Calculated properties

At the HISS level, the N_O defect in amorphous InGaZnO<sub>4</sub> (where the host O had bonds of 1.83 Å to Ga and 1.93 and 1.96 Å to Zn, Fermi level at the bottom of the conduction band, with respect to 1/2 N<sub>2</sub> and 1/2 O<sub>2</sub>) (remark: a learned potential made the glass; not checked against measurements, and a related check on crystals missed; one site in one model) shows a ΔE<sub>f</sub> (charge -1) of 3.61 eV.

At the HSE06 (relaxed in HSE06) level, F_i defect in amorphous In-Ga-Zn oxide, cation ratio In:Ga:Zn = 1:3:2 (site of a threefold-coordinated fluoride anion at charge -1, F bound to Zn at 2.04 Å and In at 2.22 and 2.23 Å, E<sub>F</sub> at the bottom of the conduction band, with respect to ½F<sub>2</sub>) (remark: a learned potential made the glass; not checked against measurements; one site in one model) shows a ΔE<sub>f</sub> (charge -1) of -3.48 eV.

At the optB88-vdW//rev-vdW-DF2 level, SiH<sub>2</sub>Cl adsorbed on Si-terminated IrSi(011) (axes b < a < c) (remark: the same calculation in rev-vdW-DF2 missed its lab check) shows a formation energy (gas-phase references: SiH<sub>4</sub>, HCl, H<sub>2</sub>) of -2.32 eV.

According to RPBE//rev-vdW-DF2, Al(Me-amd) adsorbed on Al/Co-terminated CoAl(110) (Me-amd: N,N'-dimethylacetamidinate) (remark: the same calculation in rev-vdW-DF2 missed its lab check) has a formation energy referenced to solid Al and gas-phase CH<sub>4</sub>, NH<sub>3</sub> and H<sub>2</sub> of 3.19 eV.

According to rev-vdW-DF2, Ta(HI)NI<sub>2</sub>/ε-TaN(10-11) (N-terminated surface) (remark: this method missed its lab check; some starts fell apart, so it may be short-lived) has a formation energy referenced to solid Ta and gas-phase HI, NH<sub>3</sub> and H<sub>2</sub> of -6.04 eV.

At the DFT (r2SCAN) level, H_i point defect near the interface of a-Al<sub>2</sub>O<sub>3</sub> on a-InGaZnO<sub>4</sub> (within amorphous InGaZnO<sub>4</sub>, 4.7 Å off interface 1, attached to 1 O in charge state q = +1, to 1 In and 1 Zn in charge state q = -1, electron chemical potential at the VBM of a-InGaZnO<sub>4</sub>, H<sub>2</sub> molecules as reference) (remark: one site in one model; includes a wider rearrangement of the stack; not converged with the cell's size; not checked against measurements) shows a ΔE<sub>f</sub>, charge state +1 of -2.60 eV.

According to RPBE//rev-vdW-DF2, surface-bound CH<sub>3</sub>C(CH<sub>3</sub>)N on silicon-terminated CoSi<sub>2</sub>(111) (remark: the same calculation in rev-vdW-DF2 missed its lab check) has a formation energy (gas-phase references: CH<sub>4</sub>, NH<sub>3</sub>, H<sub>2</sub>) of 2.96 eV.

According to r2SCAN+rVV10//rev-vdW-DF2, Ru(PF3) adsorbed on Ru(0001) precovered with 9.8 O per nm² (1.02 nm² cell) (remark: the same calculation in rev-vdW-DF2 missed its lab check on clean surfaces) has a formation energy referenced to solid Ru and gas-phase HF, PH<sub>3</sub> and H<sub>2</sub> of -1.21 eV.